Calculated properties

CsCl-type MgAu, (110) surface, slab thickness = 6.9 Å | PBE+D3 (remark: doubtful: it includes the strain energy of another functional's geometry) | γ_surf 1.4 J m⁻²
Ga2AlAs3 in P3m1, #156, (11-20) surface, slab thickness = 4.0 Å | PBE+D3 (remark: doubtful: it includes the strain energy of another functional's geometry) | γ_surf 0.7 J m⁻²
MgBi in P-6m2, #187, (11-20) surface, slab thickness = 7.3 Å | LDA (remark: doubtful: it includes the strain energy of another functional's geometry) | γ_surf 0.5 J m⁻²
In2GaPAs2 in P3m1, #156, (11-20) surface, slab thickness = 8.4 Å | SevenNet-0 (machine-learned potential) | γ_surf 0.5 J m⁻²
V2N in I41/amd, (110) surface, 7.0 Å film | PET-OMat-S (machine-learned potential) | γ_surf 2.7 J m⁻²
Al2AsBi in P3m1, #156, (11-20) surface, slab thickness = 10.7 Å | AM05 (remark: doubtful: it includes the strain energy of another functional's geometry) | γ_surf 0.4 J m⁻²
alpha-rhodium(III) oxide, (0001) surface, slab thickness = 14.0 Å | MACE-MPA-0 (machine-learned potential) | γ_surf 0.8 J m⁻²
BaZn2P2 in I4/mmm, (101) surface, 7.6 Å film | PET-MAD-S 1.6 (machine-learned potential) | γ_surf 0.7 J m⁻²